{"formula": "Mg2Co2Sn", "sg": "P4/mbm", "xc": "r2SCAN", "average QTAIM atomic volume of Mg [Å3]": 6.4, "average QTAIM atomic volume of Co [Å3]": 22.0, "average QTAIM atomic volume of Sn [Å3]": 28.2}